Task: estimate the DFT-HSE06 result for Sn on Ga's site next to a vacancy of Ga in zinc-blende GaAs in F-43m (in its lowest form at each charge).
Answer: change in charged-state formation energy at EF = VBM, q = -2, hydrostatic ΔV/V = -1.5% -48 meV, change in charged-state formation energy at EF = VBM, q = -2, hydrostatic ΔV/V = +1.5% 32 meV, formation energy relative to the unstrained crystal at -2% biaxial strain in the (001) plane, most stable orientation, defect charge -2, Fermi energy at the valence band edge -274 meV, formation energy relative to the unstrained crystal at +2% biaxial strain in the (001) plane, most stable orientation, defect charge -2, Fermi energy at the valence band edge -260 meV, change in defect formation energy at -1% strain under uniaxial stress along [110] for charge state -2, most favorable orientation, Fermi level at the VBM -143 meV and change in defect formation energy at +1% strain under uniaxial stress along [110] for charge state -2, most favorable orientation, Fermi level at the VBM -63 meV

Q: What does DFT-HSE06 give for S on O's site next to S on O's site in monoclinic HfO2 in P21/c (in its lowest form at each charge) (remark: the supercell may bias an open shell's anisotropy; not checked against measurements)?
A: The change in charged-state formation energy at EF = VBM, q = -1, hydrostatic ΔV/V = -1.5% is 217 meV, the change in charged-state formation energy at EF = VBM, q = -1, hydrostatic ΔV/V = +1.5% is -219 meV, the change in defect formation energy at -2% biaxial strain in the (001) plane for charge state -1, with the Fermi level at the VBM is 1140 meV, the change in defect formation energy at +2% biaxial strain in the (001) plane for charge state -1, with the Fermi level at the VBM is -1044 meV, the strain-induced shift in formation energy for charge state q = -1 with EF at the valence band maximum, uniaxial stress along [100], ε = -1% is 106 meV and the strain-induced shift in formation energy for charge state q = -1 with EF at the valence band maximum, uniaxial stress along [100], ε = +1% is -117 meV.

Task: estimate the DFT-HSE06 result for V_O-Ga_Al in corundum (Al2O3) (minimum-energy configuration at every charge state) (remark: the supercell may bias an open shell's anisotropy; not checked against measurements).
Answer: change in charged-state formation energy at EF = VBM, q = -1, hydrostatic ΔV/V = -1.5% 146 meV, change in charged-state formation energy at EF = VBM, q = -1, hydrostatic ΔV/V = +1.5% -155 meV, change in defect formation energy at -2% biaxial strain in the (001) plane for charge state -1, with the Fermi level at the VBM -2 meV, change in defect formation energy at +2% biaxial strain in the (001) plane for charge state -1, with the Fermi level at the VBM -432 meV, change in defect formation energy at -1% strain under uniaxial stress along [100] for charge state -1, most favorable orientation, Fermi level at the VBM -63 meV and change in defect formation energy at +1% strain under uniaxial stress along [100] for charge state -1, most favorable orientation, Fermi level at the VBM -120 meV

Q: What does DFT-HSE06 give for Ti_Al-Mg_Al in AlN (minimum-energy configuration at every charge state) (remark: not checked against measurements)?
A: The change in charged-state formation energy at EF = VBM, q = -1, hydrostatic ΔV/V = -1.5% is 191 meV, the change in charged-state formation energy at EF = VBM, q = -1, hydrostatic ΔV/V = +1.5% is -190 meV, the change in defect formation energy at -2% biaxial strain in the (001) plane for charge state -1, with the Fermi level at the VBM is 697 meV, the change in defect formation energy at +2% biaxial strain in the (001) plane for charge state -1, with the Fermi level at the VBM is -739 meV, the change in defect formation energy at -1% strain under uniaxial stress along [100] for charge state -1, most favorable orientation, Fermi level at the VBM is 124 meV and the change in defect formation energy at +1% strain under uniaxial stress along [100] for charge state -1, most favorable orientation, Fermi level at the VBM is -138 meV.